Mg5Al9 [R-3m], Zn substituting for Al (site 1 of 3), 1 in 36 by r2SCAN meta-GGA → lattice constant a 5.354 Å, lattice constant c 32.09 Å, mean distance from the doped site to its 6 nearest neighbours 2.668 Å, change in volume per atom -0.314 %